GeH₂F⁻(g) → GeH₂⁻(g) + F(g) | ωB97M-V//ωB97X-D3(BJ) (remark: not checked against measurements) | dissociation energy (T = 0 K): 5.19 eV
third transition state in the aqueous cleavage of the B-N bond of B(OH)2-NHBH2 (a cluster model of boron nitride) by HF with H3O⁺, 3 further explicit waters, etchant at 1 mol/L, its parts already together, associative path; at this point: H transfer | ωB97M-V/SMD//B3LYP-D4 | Wiberg bond index (WBI) for the B-N bond to the departing group: 0.67 | IAO atomic charge at the B centre: 0.96 e | leaving N atom charge (IAO): -0.83 e
Ir [No. 225], free-standing (111) slab, 1.11 nm thick,, 5 atomic layers, with 7.8 F atoms/nm² adsorbed in an ordered layer on the top face | r²SCAN | DOS(EF) normalised by the number of atoms in the conductor: 1.04 states/(eV atom)
gaseous In(vinyl)2, name: divinylindium | ωB97M-V//ωB97X-D3(BJ) | cation energy change on optimisation from the neutral molecule's geometry: -1.13 eV | energy change of the anion on relaxation from the neutral geometry: -0.49 eV
metathesis reaction MoCl₅ + SiH₂Cl₂ → MoHCl₄ + SiHCl₃ in the gas phase | transition-state theory with Eckart tunneling on PW6B95-D3(BJ)//ωB97X-D3(BJ) (ωB97X-V for some structures) (remark: not checked against measurements) | log10(k∞/cm³ molecule⁻¹ s⁻¹) at 100 °C: -21.0 | log10(k∞/cm³ molecule⁻¹ s⁻¹) at 200 °C: -19.8 | log10(k∞/cm³ molecule⁻¹ s⁻¹) at 300 °C: -19.0 | log10(k∞/cm³ molecule⁻¹ s⁻¹) at 400 °C: -18.5
indium gallium oxide (amorphous, 1 In per 5 Ga), O atom (bonded to 1 In and 2 Ga; 3.41 Å from the defect) at interstitial H (charge -1; as a hydroxyl; nearest metals Ga at 2.6 Å, Ga at 2.6 Å, In at 2.8 Å, Ga at 3.1 Å and Ga at 3.1 Å) | HSE06 on r²SCAN geometries (remark: such values missed their lab check; a learned potential made the glass; metals trap two of the electrons, and in HSE06 such forms are almost never as stable as charge +1) | ¹⁷O NMR quadrupolar coupling parameter C_Q: 5.09 MHz
amorphous 1:3:6 indium-gallium-zinc oxide, Zn atom (bonded to 4 O; 2.58 Å from the defect) at an O vacancy (charge +2; the missing O was bonded to 1 In and 2 Zn; nearest metals In at 2.3 Å, Zn at 2.6 Å, Zn at 2.9 Å, Zn at 2.9 Å and Zn at 3.1 Å) | r²SCAN (remark: such values missed their lab check; a learned potential made the glass) | nuclear quadrupole coupling constant C_Q of ⁶⁷Zn: 36.4 MHz | asymmetry ηQ of the quadrupole coupling tensor: 0.54
Al(C₂H₅)Cl₂ adsorbed on CoAl(110) exposing both Al and Co atoms | rev-vdW-DF2 (remark: this method missed its lab check; some starts fell apart, so it may be short-lived) | ΔE_ads (negative for stable adsorption): -1.86 eV | energy of formation from Al(s), CH₄(g), HCl(g) and H₂(g): -2.62 eV
the gas-phase dissociative electron attachment e⁻ + CoCl2(C2H4) → CoCl2⁻ + C2H4 | B2GP-PLYP-D3(BJ)//ωB97X-D3(BJ) (remark: not checked against measurements; spin-contaminated) | reaction threshold energy from thermochemistry at 0 K: -2.16 eV
Ta₂O₅ with an amorphous structure, one H2 molecule, at one cell's lowest site, centred 2.66 Å from the nearest atom of the undisturbed glass, closest contact H to O 2.41 Å | rev-vdW-DF2 on r²SCAN+rVV10 geometries (remark: not checked against measurements; a learned potential made the glass) | energy of solution from the gas phase (negative if energetically favourable): -0.08 eV
Ga vacancy with added H near the interface of amorphous Al₂O₃ on amorphous InGa₃Zn₂O₈, 2.2 Å into the amorphous InGa3Zn2O8 from interface 1 | TASK (remark: one site in one model; the glass itself may hold the carrier; includes a wider rearrangement of the stack; the same calculation in HSE06 missed its lab check) | +2/+1 CTL referenced to the VBM of amorphous InGa₃Zn₂O₈: 0.45 eV | +1/0 CTL referenced to the VBM of amorphous InGa₃Zn₂O₈: 0.41 eV
amorphous SiO₂ film surface with an areal OH density of 4.1/nm², tris(acetylacetonato)ruthenium adsorbed on a full inhibitor layer of (dimethylamino)trimethylsilane (bound by SiMe3(NMe2) + H* → SiC3H9* + C2H7N; 2.8 per nm²), less one molecule per cell,, 1.45 nm² cell | transition-state theory on HSE06-D3(BJ)//r²SCAN+rVV10 (remark: not checked against measurements; crowded by its periodic images; one patch of a glass that a learned potential made; the slab has a lower form; with estimated vibrations) | Arrhenius parameter Ea of molecular desorption at 250 °C: 0.84 eV | base-10 logarithm of the rate constant for desorption of the intact molecule in s⁻¹ at 150 °C: 9.3 | base-10 logarithm of the rate constant for desorption of the intact molecule in s⁻¹ at 250 °C: 11.2 | base-10 logarithm of the rate constant for desorption of the intact molecule in s⁻¹ at 350 °C: 12.5
diamond cubic Si [Fd-3m], B on Si's site next to a vacancy of Si, net spin 0 μB at charge +1 and 1 μB at charge 0 | HISS (remark: such values missed their lab check) | Franck–Condon shift dFC in charge state +1, from the geometry of charge state 0: 0.22 eV | electron–phonon coupling strength (Huang–Rhys factor) in charge state +1, from the geometry of charge state 0: 16 | effective phonon energy ħΩ in charge state +1, along the +1/0 configuration coordinate: 14 meV | Franck–Condon shift dFC in charge state 0, from the geometry of charge state +1: 0.10 eV | electron–phonon coupling strength (Huang–Rhys factor) in charge state 0, from the geometry of charge state +1: 7.6 | effective phonon energy ħΩ in charge state 0, along the +1/0 configuration coordinate: 13 meV
amorphous 2:1:1 indium-gallium-zinc oxide, O atom (bonded to 1 In and 3 Zn; 3.94 Å from the defect) at interstitial H (charge +1; as a hydroxyl; nearest metals Zn at 2.5 Å, In at 2.6 Å, In at 2.7 Å, In at 2.9 Å and In at 3.2 Å) | LAK on r²SCAN geometries (remark: such values missed their lab check; a learned potential made the glass) | ¹⁷O NMR quadrupolar coupling parameter C_Q: -2.39 MHz
gas-phase reaction Hacac → CH3C(O)CHCCH2 + H2O, Hacac: acetylacetone (enol) | ωB97M-V//PBE0-D3(BJ) (remark: not checked against measurements) | reaction enthalpy at 298 K: 169.2 kJ/mol
InGaZnO₄ [No. 10], Mn incorporated on the Ga sublattice, with its cations ordered, net spin 3 μB at charge +1 and 4 μB at charge 0 | HSE (remark: such values missed their lab check) | Franck–Condon shift dFC in charge state +1, from the geometry of charge state 0: 1.14 eV | electron–phonon coupling strength (Huang–Rhys factor) in charge state +1, from the geometry of charge state 0: 31 | effective phonon energy ħΩ in charge state +1, along the +1/0 configuration coordinate: 32 meV | Franck–Condon shift dFC in charge state 0, from the geometry of charge state +1: 1.36 eV | electron–phonon coupling strength (Huang–Rhys factor) in charge state 0, from the geometry of charge state +1: 38 | effective phonon energy ħΩ in charge state 0, along the +1/0 configuration coordinate: 32 meV
WSi₂ [No. 139], Ta incorporated on the W sublattice, rich limits set by the pure elements or spontaneous vacancies, ignoring other compounds | optB86b-vdW on r²SCAN geometries (remark: not checked against measurements; may not be converged with the cell's size) | heat of solution of bulk tantalum at the W-rich limit: -0.26 eV | heat of solution of bulk tantalum at the Si-rich limit: -1.18 eV
thermal ALD of Mo on Mo(321) using MoCl₅ and N₂H₄, doses: 10 Pa for 2 s then 100 Pa for 10 s, with 5 s purges | a mean-field microkinetic model on optB88-vdW//rev-vdW-DF2 (worse than guessing on published processes) (remark: this model missed its lab check; every site acts as a step edge in the model; saturation is unsure, as dense layers rebuild the surface; no growth of Mo; that may be false, as this functional puts deposition too far uphill) | net growth per cycle (GPC) of Mo at 400 °C: -0.074 atoms/nm²
clean Cu(111), tetrakis(dimethylamido)hafnium adsorbed on a full inhibitor layer of benzotriazole (bound by benzotriazole → C6H4N3* + ½ H2; 4.7 per nm²), 1.48 nm² cell | transition-state theory on optB88-vdW//r²SCAN+rVV10 (remark: not checked against measurements; with estimated vibrations) | base-10 logarithm of the rate constant for desorption of the intact molecule in s⁻¹ at 150 °C: 9.9 | base-10 logarithm of the rate constant for desorption of the intact molecule in s⁻¹ at 250 °C: 11.7 | base-10 logarithm of the rate constant for desorption of the intact molecule in s⁻¹ at 350 °C: 12.9
the reaction CHC(CH)CH* → CHCCH* + CH* on Si-terminated hexagonal MoSi2(10-11) | harmonic transition-state theory on optB88-vdW//rev-vdW-DF2 (remark: the same calculation in rev-vdW-DF2 missed its lab check on barriers; the surface itself rearranges) | log10 of the forward rate constant in s⁻¹ at 200 °C: -0.3 | log10 of the forward rate constant in s⁻¹ at 300 °C: 2.1 | log10 of the forward rate constant in s⁻¹ at 400 °C: 3.9 | log10 of the reverse reaction rate per site in s⁻¹ at unit coverages and 300 °C: 2.0
gas-phase reaction Hf(nPr)(OMe)3 → HfH(OMe)3 + propene | transition-state theory on CCSD(T)//PBE0-D3(BJ) (remark: not checked against measurements) | log10[k∞(200 °C)/s⁻¹]: -3.1 | log10[k∞(300 °C)/s⁻¹]: -0.3 | log10[k∞(400 °C)/s⁻¹]: 1.8
organosilicate glass (SiCOH) with CH3/Si = 1 (Si₂₂C₂₂O₃₃H₆₆ model), one He atom, at one cell's bottleneck, centred 1.49 Å from the nearest atom of the undisturbed glass, closest contact He to H 2.26 Å | transition-state theory on r²SCAN+rVV10 (remark: not checked against measurements; the glass is a bond-switching model; uncertain by an order of magnitude or more; a real film may be far more permeable) | decadic logarithm of the gas permeability coefficient in mol·m⁻¹·s⁻¹·Pa⁻¹ for that cell at infinite dilution and 25 °C: -16.4 | decadic logarithm of the gas permeability coefficient in mol·m⁻¹·s⁻¹·Pa⁻¹ for that cell at infinite dilution and 200 °C: -15.1 | decadic logarithm of the gas permeability coefficient in mol·m⁻¹·s⁻¹·Pa⁻¹ for that cell at infinite dilution and 400 °C: -14.5
gas-phase dissociative ionization e⁻ + InMe(SiMe3) → InMe + SiMe3⁺ + 2 e⁻ | PBE0-D3(BJ)//ωB97X-D3(BJ) (remark: not checked against measurements) | reaction threshold energy from thermochemistry at 0 K: 7.35 eV
C [No. 227], F substitutional, net spin 1 μB at charge 0 and 2 μB at charge -1 | HISS (remark: may be a broken-symmetry spin state; such values missed their lab check) | vertical photoluminescence energy for electron capture at charge 0: 1.74 eV | Franck-Condon photoionization energy for electron release from charge -1: 1.93 eV | vertical emission energy for radiative hole capture at charge state -1: 4.09 eV | vertical optical transition energy for hole ionization at q = 0: 4.28 eV